ZnCu2Au (I-4m2), (100) face, 5.6 Å slab | r²SCAN | mean distance to the nearest neighbour: 2.612 Å | distance between the film's outermost nuclei: 3.772 Å | shortest distance between two atoms: 2.583 Å
Zn2SeTe (R3m), neutral antisite Zn on the Te sublattice, 28 atoms per supercell, pure elements as reference | r²SCAN | formation energy: 3.62 eV
Al4RuNbTi2 (Pmmm) | r²SCAN | density of states within about 0.4 eV of the Fermi level: 0.605 states/eV per atom
NiScSi3 (Cmmm), neutral Si vacancy (site 3 of 3), 50 atoms per supercell, pure elements as reference | GAM (remark: doubtful: it includes the strain energy of another functional's geometry) | formation energy: 2.32 eV